the reaction CH3CH(C)NCHCNC* → CH3CH(C)NCHC* + CN* on Ni(111); r2SCAN+rVV10//rev-vdW-DF2 (remark: not checked against measurements); reaction energy E_rxn, non-interacting separate adsorbates: -0.40 eV
gaseous GaCl3(OMe2), name: trichloro(dimethyl ether)gallium; PBE0-D3(BJ)//ωB97X-D3(BJ) (remark: not checked against measurements); vertical ionization energy: 10.56 eV; AIE: 10.00 eV; adiabatic electron affinity (AEA) with the anion as a loose complex of fragments: 1.21 eV; VDE (fragmented anion, loosely held together): 3.42 eV
phosphorus atom adsorbed on the Al/Co termination of CoAl(110), 1.5 P atoms/nm², most stable site; r2SCAN+rVV10 on rescaled rev-vdW-DF2 geometries (remark: the same calculation in rev-vdW-DF2 missed its lab check on pure metals; the slab may have a lower magnetic state); P chemisorption energy (gas ref. PH3 − 3/2 H2, exothermic negative): -1.56 eV
NH-terminated TiN(111) (1 ML of NH on the sites of the next N layer), Hf atom (in C6H18HfN3; bonded to 3 N, and to 3 N of the surface) of the adsorbed product of the step N-H* + Hf(NMe2)4 → N-Hf(NMe2)3* + HNMe2, coverage 1.08 per nm²; r2SCAN+rVV10 (remark: an idealized termination; the product may have lower forms); Hf-N bond length (min): 2.09 Å; largest bond length d(Hf–N): 2.11 Å; shortest Hf–N bond length to the surface: 2.20 Å; longest adsorbate–surface Hf–N bond: 2.44 Å; height h above the top non-H atom of the adsorbate-free slab: 1.7 Å
anatase TiO2 (I41/amd), vanadium replacing Ti; r2SCAN with HSE06 band edges (remark: such peaks were too low in GaN; this method missed its lab check on levels); luminescence peak if a centre of charge 0 captures a hole radiatively: 1.75 eV
bare Au(111) substrate, ordered monolayer of the alkyne C10H18 (R-C≡CH → RCC* + ½ H2, R = octyl), 3.92 molecules per nm², 2 per cell; rev-vdW-DF2 (remark: not checked against measurements; without the herringbone reconstruction); average reaction energy per adsorbate (uncoated surface and gas as reference, negative = favourable): -0.42 eV; energy change per unit area on reaction of the gas with the uncoated surface (negative if energy is released): -1.7 eV/nm²; surface work function prior to functionalisation: 5.49 eV
wurtzite Al0.86Sc0.14N(0001) film sandwiched between two Cu(111) electrodes under short-circuit boundary conditions, 8 cation planes thick, ordered alloy with zigzag chains of the rarer cation, fcc Cu strained to fit the film, abrupt single-domain model; PBEsol with a finer k-mesh on r2SCAN+rVV10 geometries (remark: the same calculation in r2SCAN+rVV10 missed its lab check; includes any change in the interface's bonding); electron barrier change ΔΦn upon polarization switching (away from the electrode minus toward it): 0.10 eV
interstitial N at the coincidence interface of tetragonal WSi2(110) with N-terminated TiN(111), one solute atom per 0.71 nm², matched at 4:9 surface cells, rotated by 0.2°, TiN strained by 1.2% and 0.4%; r2SCAN meta-GGA (remark: this method missed its lab check; an idealized interface, with no sites tried inside the TiN; the fracture surfaces are metastable); Rice-Wang strengthening energy per solute atom (positive = strengthening, negative = embrittling), solute remaining on the TiN surface: 1.22 eV; W_sep(segregated) − W_sep(clean) per unit area, solute on the TiN fracture surface: 0.28 J/m²
AlH(CH3) on Al/Ni-terminated NiAl(110) in the presence of preadsorbed CO (8.5 × 10¹⁴ cm⁻²), 0.94 nm² cell; rev-vdW-DF2 (remark: the layer rearranges into a higher form than its reference, and a lower one may exist); shortest interfacial H–Ni bond, adsorbate H to surface Ni: 1.67 Å; Al–C bond length in the adsorbate: 1.93 Å; C–H bond length in the adsorbate: 1.10 Å; Al–H bond length in the adsorbate: 1.74 Å
WSi2 (I4/mmm), H atoms dispersed at random in the lattice interstices, 3.2 per 100 lattice sites; DFT (PBEsol); crystal density: 9.88 g cm⁻³; relative volume difference from the pristine crystal with the same number of sites (uncertain by 0.5 percentage points or more): 0.8 %
m-ZrO2(-111) surface hydroxylated with 4.5 bridge-bonded OH per nm², reaction O-HfCl3* + H2O → O-HfCl2(OH)* + HCl (co-reactant's ligand exchange; following O-H* + HfCl4 → O-HfCl3* + HCl; the grafted Hf is bonded to two O and one OH of the surface), 1.33 nm² cell; ωB97M-V//r2SCAN+rVV10 (remark: r2SCAN+rVV10 missed its lab check on barriers; a higher saddle may lie on the way; a lower path may exist; the barrier may be largely the molecule's release from another site; the products lie above the transition state; the saddle covers only part of the step); activation barrier from the adsorbed state: 1.24 eV; TS energy vs. separated reactants: -0.15 eV; energetic span of the reaction path, desorption included (largest rise from any state to a later one): 1.85 eV
melt-quenched amorphous InGaZnO4 (quench rate 270 K/ps), O atom (bonded to 1 In and 2 Ga at 1.81 to 2.27 Å), defect-free, quenched sample 3; r2SCAN meta-GGA (remark: such values missed their lab check; a learned potential made the glass); NQCC C_Q for ¹⁷O: 4.63 MHz; quadrupolar asymmetry parameter ηQ: 0.61
gaseous Mo(CO)4(NH3), name: amminetetracarbonylmolybdenum; binary-encounter-Bethe (BEB) theory on Hartree-Fock orbitals with an ωB97M-V threshold (remark: not checked against measurements; Hartree-Fock's electronic state may differ from DFT's); total ionisation cross section σ_ion for 50 eV electrons: 17.8 Å²; total ionisation cross section σ_ion for 70 eV electrons: 19.4 Å²; total ionisation cross section σ_ion for 100 eV electrons: 19.4 Å²; total ionisation cross section σ_ion for 200 eV electrons: 16.2 Å²; total ionisation cross section σ_ion for 500 eV electrons: 9.91 Å²; total ionisation cross section σ_ion for 1000 eV electrons: 6.12 Å²
oxidation of the Ge–Si bond in Ge(SiH3)(OH)2-SiH3 (a cluster model of SiGe) by aqueous H2O2 in the presence of F⁻, 3 further explicit waters, etchant at 1 mol/L, its parts already together, multistep oxidation; r2SCAN-D4/SMD//B3LYP-D4 (remark: this method missed its lab check); relative Gibbs energy of the pre-reactive complex (25 °C, separated reactants as zero): 7.8 kJ mol⁻¹; free energy ΔG of the first reaction intermediate (scissile bond intact) relative to the separate reactants at 25 °C: 6.6 kJ mol⁻¹; Gibbs energy of the second transition state relative to the separated reactants (Si-O forms, Ge-Si breaks and H transfer, 25 °C): 37.7 kJ/mol; free energy of INT2 (bond broken, no replacement group bound) with respect to the isolated reactants at 25 °C: 10.4 kJ mol⁻¹; ΔG(TS3, Si–F cleavage) vs. separated reactants at 25 °C: 55.9 kJ mol⁻¹; Gibbs energy of the third intermediate relative to the separated reactants (with the bond broken and nothing in its place, 25 °C): 31.8 kJ/mol
bare m-HfO2(001) surface, Cl atom (in ClMoO2; bonded to Mo, and to Hf of the surface) of reacted MoO2Cl2 (split into ClMoO2 (on Hf and O) and Cl (on Hf)), coverage 0.95 per nm²; PBEsol ΔSCF on r2SCAN+rVV10 geometries (remark: not checked against measurements; the surface is metastable, as it has a lower form; other products may be lower); chemical shift ΔEb of the chlorine 2p3/2 binding energy relative to chlorine bonded to molybdenum in MoO2Cl2 vapour: -2.61 eV
gas-phase reaction ReCp(CO)2(NCMe) → ReCp(CO)(NCMe) + CO, NCMe: acetonitrile; ωB97M-V//PBE0-D3(BJ) (remark: not checked against measurements; a ground state's spin is unsure); bond dissociation enthalpy at 298 K: 268.9 kJ mol⁻¹; reaction free energy at 298 K and 1 bar: 222 kJ mol⁻¹; reaction free energy at 500 K and 1 bar: 189 kJ mol⁻¹; reaction free energy at 700 K and 1 bar: 157 kJ mol⁻¹
pristine C54-TiSi2(001), reaction MoO2Cl2 → MoOCl2* + O* at a full inhibitor layer of ethanol (bound by EtOH → C2H5O* + H*; 5.1 per nm²), 1.57 nm² cell, gas at 10 Pa; transition-state theory on rev-vdW-DF2//r2SCAN+rVV10 (remark: not checked against measurements; from a constrained structure, not a true saddle; the inhibitors move aside, over an unknown barrier; the slab has a lower form; the top may be a constrained point on the way into the layer; with estimated vibrations); base-10 logarithm of the unimolecular rate constant from the adsorbed state in s⁻¹ at 400 °C: 8.2
clean ruthenium (0001) surface, reaction HfCl4 → HfCl3* + Cl* at a full inhibitor layer of C6H6 (bound by C6H6 → C6H6*; 2.5 per nm²), 1.57 nm² cell, gas at 10 Pa; transition-state theory on rev-vdW-DF2//r2SCAN+rVV10 (remark: not checked against measurements; the inhibitors move aside, over an unknown barrier; the product can fall back, so it assumes a further step that takes 1 s; with estimated vibrations); log10(r_net / s⁻¹) per site at 150 °C, competing reactions neglected: -13.7; log10(r_net / s⁻¹) per site at 250 °C, competing reactions neglected: -13.6; log10(r_net / s⁻¹) per site at 350 °C, competing reactions neglected: -13.5
clean W(110) vs. amorphous TiO2 with 4.1 OH/nm², initial uptake of tetrakis(dimethylamido)hafnium after the inhibitor trimethoxy(propyl)silane (100 Pa; a full layer wherever it stays), precursor at 10 Pa; transition-state theory on r2SCAN+rVV10 (no better than guessing on published processes) (remark: this method missed its lab check on sticking probabilities; first steps on ideal surfaces, not a film's selectivity; one patch of a glass that a learned potential made; this approach missed its lab check on selectivity; uptake on TiO2 is rough); log10 of the ratio of the uptake rate on W(110) to that on TiO2 at 150 °C: -6.7
gaseous NbMe2, name: dimethylniobium; B2GP-PLYP-D3(BJ)//ωB97X-D3(BJ) (remark: not checked against measurements); vertical ionization energy: 6.84 eV; AIE: 6.59 eV
clean copper (111) surface, reaction [C6H13S]* + HfCl4 → Cl* + [C6H13S]HfCl3 at a full inhibitor layer of hexanethiol (bound by HexSH → C6H13S* + ½ H2; 6.1 per nm²), less one molecule per cell,, 1.48 nm² cell, gas at 10 Pa; transition-state theory on r2SCAN+rVV10 (remark: not checked against measurements; from a constrained structure, not a true saddle; the products lie above the transition state; the top may be a constrained point on the way into the layer; with estimated vibrations); Arrhenius activation energy Ea with the adsorbed state as initial state, T = 250 °C: 1.03 eV; log10(ν / s⁻¹) of the reaction out of the adsorbed state at 250 °C: 12.1; base-10 logarithm of the unimolecular rate constant from the adsorbed state in s⁻¹ at 250 °C: 2.1; log10 of the reaction probability per impingement at T = 250 °C: -10.8
the gas-phase reaction Bi(iBu)Cl2 → BiCl2 + iBu; ωB97M(2)//PBE0-D3(BJ) (remark: not checked against measurements); bond dissociation enthalpy at 298 K: 213.0 kJ mol⁻¹
a-SiO2 surface with OH coverage of 4.1 nm⁻², etch step (*O)SiF3 + MeOH(g) → *OH + SiF3(OCH3)(g) (MeOH breaking the last Si-O back bond; once the site has reacted with 2 HF), at the Si that starts bonded to F at 1.56, F at 1.57, F at 1.57 and O at 1.60 Å, whose 1.60 Å bond breaks, 1.45 nm² cell; transition-state theory on HSE06-D3(BJ)//r2SCAN+rVV10 with a CCSD(T) cluster correction (remark: r2SCAN+rVV10 missed its lab check on barriers; one patch of a glass that a learned potential made; one site of one small amorphous model; the surface is metastable, as it has a lower form); log base 10 of the number of barrier crossings per second per open site from the gas at 25 °C and 1 Torr: -10.1; log base 10 of the number of barrier crossings per second per open site from the gas at 250 °C and 1 Torr: -5.3; log base 10 of the number of barrier crossings per second per open site from the gas at 600 °C and 1 Torr: -2.6; log10(k/s⁻¹) for barrier crossing from the adsorbed state at 25 °C: -7.1; log10(k/s⁻¹) for barrier crossing from the adsorbed state at 250 °C: 1.8; log10(k/s⁻¹) for barrier crossing from the adsorbed state at 600 °C: 6.6
B-doped ZnO (P63mc, 6.25% of Zn sites substituted, 2.6×10²¹ cm⁻³), periodic array of neutral dopants, at the undoped r2SCAN lattice, no spin-orbit coupling; TASK on r2SCAN geometries (remark: the same calculation in HSE06 missed its lab check); ΔEBM (pristine host, rigid-band model, equal electron density): 1.948 eV; optical effective mass of the undoped host in the rigid-band approximation at the same electron concentration: 0.559 m₀; unscreened plasma frequency ħω_p (rigid-band model of the undoped host, same electron density): 2.55 eV
a-InGaZnO (In:Ga:Zn = 2:1:3), O vacancy (charge +1; the missing O was bonded to 3 In and 1 Zn; nearest metals Zn at 1.9 Å, In at 2.1 Å, In at 2.6 Å, In at 2.6 Å and In at 3.2 Å); HSE06 hybrid DFT (remark: not checked against measurements; a learned potential made the glass; it may ionize in a larger cell); energy measured from the midpoint of the two neighbouring charge states' energies (never thermodynamically stable if positive): 0.34 eV
Al(CH3CH(CH2)CH3)(acac) adsorbed on Al-terminated θ-CuAl2(001), acac: acetylacetonate; rev-vdW-DF2; longest C-O bond length in the adsorbate: 1.50 Å
bare Si(100) with asymmetric dimers in a p(2×2) arrangement, reaction MgCp2 → Mg(C5H5)* + C5H5* (dissociative adsorption), 1.18 nm² cell; HSE06-D3(BJ)//r2SCAN+rVV10 (remark: r2SCAN+rVV10 missed its lab check on barriers); transition-state energy relative to an intermediate: 0.59 eV; TS energy vs. separated reactants: -1.36 eV; backward barrier from an intermediate: 0.68 eV
amidinate ligand loss Al(Me-amd)(CH3)* → Al(CH3)* + Me-amd* on mixed Al/Ir-terminated IrAl(110), Me-amd: N,N'-dimethylacetamidinate; harmonic transition-state theory on optB88-vdW//rev-vdW-DF2 (remark: the same calculation in rev-vdW-DF2 missed its lab check on barriers; the saddle has no imaginary mode on a rigid slab); log₁₀ of the forward rate constant kf (s⁻¹) at 200 °C: 7.3; log₁₀ of the forward rate constant kf (s⁻¹) at 300 °C: 7.9; log₁₀ of the forward rate constant kf (s⁻¹) at 400 °C: 8.4; log10(k_rev/s⁻¹) at 300 °C, per site at unit coverages: 9.9
clean NiSi(010) (Pnma setting, b the shortest axis), Cl atom (in Cl3MoO; bonded to Mo, and to Ni of the surface; one of 2 alike) of reacted MoOCl4 (split into Cl3MoO (on Ni and Si) and Cl (on Si)), coverage 0.89 per nm²; r2SCAN ΔSCF on r2SCAN+rVV10 geometries (remark: not checked against measurements; the thin slab distorts; the surface is metastable, as it has a lower form; other products may be lower); Cl 2p3/2 core-electron binding energy shift (ΔCEBE) relative to Cl bound to Mo in an isolated MoOCl4 molecule once the adsorbate-free substrate's work function is added: -3.03 eV; Cl 2p3/2 initial-state shift vs. Mo-bound Cl in MoOCl4(g), adsorbate-free surface work function added: -0.82 eV; Cl 2p3/2 final-state shift (screening part only) vs. Mo-bonded Cl in MoOCl4(g), after adding the adsorbate-free surface work function: -2.21 eV
In2O3 in the amorphous phase, metal with a share of the trapped electrons at interstitial H (charge -1; with two electrons trapped on metals); LAK on r2SCAN geometries (remark: such values missed their lab check, which had only other elements; a learned potential made the glass; most sites may ionize in a larger cell; some sites aren't minima in HSE06; most sites include a lasting rearrangement of the glass; most sites are probably less stable than at charge +1); average absolute ¹¹⁵In quadrupole coupling constant C_Q over 29 sites occupied by In: 228 MHz; min. absolute ¹¹⁵In QCC (C_Q, 29 In sites): 59 MHz; upper end of the range of ¹¹⁵In C_Q magnitudes at 29 indium sites: 364 MHz; site-to-site variation in the absolute ¹¹⁵In quadrupole coupling constant C_Q (1σ, 29 indium sites): 78 MHz; average magnitude of C_Q = e²qQ/h for ¹¹⁵In over the 4 sites with In–O coordination number 3: 250 MHz; average magnitude of C_Q = e²qQ/h for ¹¹⁵In over the 20 sites with In–O coordination number 4: 238 MHz
the reaction cyclo[CH(SiH)CHCHCHCH]* → cyclo[CH(Si)CHCHCHCH]* + H* on Si-terminated ZrSi2(021) (axes c < a < b); rev-vdW-DF2 (remark: not checked against measurements); reaction energy E_rxn, non-interacting separate adsorbates: -0.48 eV
scission of the bond to F in gaseous (CF3)2C=CH2 yielding CF3C(CF2)CH2, parent molecule: hexafluoroisobutene; CCSD(T)//ωB97X-D3(BJ) (remark: not checked against measurements); bond dissociation energy at 0 K: 4.94 eV